Simulation summary

Within r2SCAN, monoclinic Na₂H₈AsPO₁₀ [Pm] is found to have a me* of 0.64 m₀.